Calculated properties

With HSE06 on r²SCAN geometries, we obtain for an O atom (bonded to 1 In and 2 Ga; 2.63 Å from the defect) at interstitial H (charge -1; as H on metal; nearest metals Zn at 1.6 Å, Zn at 1.7 Å, Ga at 2.7 Å, In at 2.9 Å and In at 3.3 Å) in InGaZnO4 (amorphous, quench rate = 3 K/ps) (remark: such values missed their lab check; a learned potential made the glass; usually not the lowest form at this charge) a ¹⁷O NMR quadrupolar coupling parameter C_Q of 5.90 MHz.